Simulation summary

Task: estimate the r²SCAN+D4 result for Al2CaTe4 (P4/nbm).
Answer: hole eff. mass (directional harmonic avg.) 0.512 m₀

Task: estimate the r2SCAN result for K3NbSe4 (I-43m).
Answer: hole eff. mass (directional harmonic avg.) 1.036 m₀, elastic stiffness constant C11 38.90 GPa, elastic stiffness constant C12 5.29 GPa and elastic stiffness constant C44 -4.05 GPa

Q: What does r2SCAN give for Al3TlP4 (P3m1)?
A: The hole eff. mass (directional harmonic avg.) is 0.320 m₀.

Q: What does WC give for ordered Cd0.25Mg0.75S0.75Se0.25 (Pmm2) (remark: doubtful)?
A: The hole eff. mass (directional harmonic avg.) is 0.577 m₀.

Task: estimate the r2SCAN result for Al2GaBN4 (I-4).
Answer: hole eff. mass (directional harmonic avg.) 0.633 m₀

Task: estimate the r2SCAN result for Cs2KInBr4 (P2/m) (remark: doubtful).
Answer: hole eff. mass (directional harmonic avg.) 1.344 m₀

Q: What does r2SCAN give for Ga2Al2B3P7 (I-4m2)?
A: The hole eff. mass (directional harmonic avg.) is 0.294 m₀.

Q: What does SCAN+rVV10 give for ordered YSc0.5Al0.5N2 (Pmmm)?
A: The hole eff. mass (directional harmonic avg.) is 0.348 m₀.

Q: What does r²SCAN+D3(BJ)-ATM give for Ag2GaAlO4 (Pmma) (remark: doubtful)?
A: The hole eff. mass (directional harmonic avg.) is 1.490 m₀.

Q: What does LDA (VWN) give for CdLiCsS2 (P3m1)?
A: The hole eff. mass (directional harmonic avg.) is 0.668 m₀.

Task: estimate the r2SCAN result for K2HgSnSSe3 (Cm) (remark: doubtful).
Answer: hole eff. mass (directional harmonic avg.) 1.189 m₀

Q: What does r2SCAN give for Ag2CaSiSe4 (I222)?
A: The hole eff. mass (directional harmonic avg.) is 0.334 m₀.

Q: What does optPBE-vdW give for LiKTe (P-6m2) (remark: doubtful)?
A: The hole eff. mass (directional harmonic avg.) is 0.778 m₀.

Q: What does BLYP give for GaAlSb2 (Pmc21)?
A: The hole eff. mass (directional harmonic avg.) is 0.107 m₀.

Q: What does r2SCAN give for Ti2SiGeO8 (I-4m2) (remark: doubtful)?
A: The hole eff. mass (directional harmonic avg.) is 1.927 m₀.

Q: What does PBEsol+D3(BJ) give for RbCs2Br3F6 (C2/m)?
A: The hole eff. mass (directional harmonic avg.) is 3.144 m₀.

Q: What does r²SCAN+D3(BJ) give for ordered Cs0.5K0.5Ga0.5In0.5Cl3 (R3)?
A: The hole eff. mass (directional harmonic avg.) is 0.988 m₀.

Q: What does rev-vdW-DF2 give for CaAg2SiS3Se (P1)?
A: The hole eff. mass (directional harmonic avg.) is 0.381 m₀.

Q: What does AM05 give for AgLiCl2 (P-4m2)?
A: The hole eff. mass (directional harmonic avg.) is 1.643 m₀, the Voigt–Reuss–Hill shear modulus is 5.96 GPa, the aggregate Young's modulus Y (VRH) is 16.65 GPa, the elastic stiffness constant C11 is 35.68 GPa and the elastic stiffness constant C12 is 19.73 GPa.

Task: estimate the r²SCAN+D3(BJ)+SOC result for ordered Cd0.5Zn0.5S0.25Se0.75 (R3m).
Answer: hole eff. mass (directional harmonic avg.) 0.299 m₀

Task: estimate the r2SCAN result for ZnCd2MgS3O (Pm).
Answer: hole eff. mass (directional harmonic avg.) 0.540 m₀, highest Γ-point phonon frequency of the simulation cell 528.8 cm^-1 and formation energy referenced to the Pm phases of MgCd2ZnO4 and MgCd2ZnS4 45.13 meV/atom

Task: estimate the LDA result for YNbO4 (C2/m) (remark: doubtful).
Answer: hole eff. mass (directional harmonic avg.) 8.176 m₀

Task: estimate the PBEsol result for Mg2Ba2P2O (I4/mmm) (remark: doubtful).
Answer: hole eff. mass (directional harmonic avg.) 0.503 m₀

Task: estimate the PBEsol result for aluminum monoxycarbide (Al2CO) (I-42d).
Answer: hole eff. mass (directional harmonic avg.) 1.279 m₀, Voigt–Reuss–Hill shear modulus 77.74 GPa, aggregate Young's modulus Y (VRH) 200.6 GPa, elastic stiffness constant C11 196.9 GPa and elastic stiffness constant C12 147.6 GPa

Q: What does PBEsol give for Zn2HgBeS4 (R3m)?
A: The hole eff. mass (directional harmonic avg.) is 0.449 m₀, the Voigt–Reuss–Hill shear modulus is 30.26 GPa, the aggregate Young's modulus Y (VRH) is 79.98 GPa, the elastic stiffness constant C11 is 111.5 GPa and the elastic stiffness constant C12 is 49.34 GPa.

Task: estimate the r2SCAN result for ordered Ba0.5Sr0.5CaGe (Pmn21).
Answer: hole eff. mass (directional harmonic avg.) 0.659 m₀

Q: What does r2SCAN give for ordered LiMg0.5Zn0.5N (R3m)?
A: The hole eff. mass (directional harmonic avg.) is 0.524 m₀.

Q: What does mBJ give for SnIn2SrO6 (R3) (remark: doubtful)?
A: The hole eff. mass (directional harmonic avg.) is 3.923 m₀.

Q: What does optB88-vdW give for ThCaRb2S4 (P2/m)?
A: The hole eff. mass (directional harmonic avg.) is 1.204 m₀.

Q: What does LDA give for Bi2SrBa3O (Immm)?
A: The hole eff. mass (directional harmonic avg.) is 0.162 m₀.

Task: estimate the TM result for AlZn2RbS4 (I-42m) (remark: doubtful).
Answer: hole eff. mass (directional harmonic avg.) 1.823 m₀

Q: What does rVV10 give for ScInCl4Br2 (C2) (remark: doubtful)?
A: The hole eff. mass (directional harmonic avg.) is 1.145 m₀.